Computed values

DFT-r2SCAN gives an YCu6In6(100) slab (Immm, orthorhombic) a work function Φ of 4.24 eV.